Within r2SCAN + spin-orbit coupling, K3Ba2RuO6 [C2/m, No. 12] is found to have an orbital moments (spins along [0.32 0 1], Ru) of -0.019 μB and an orbital moments (spins along b, Ru) of -0.019 μB.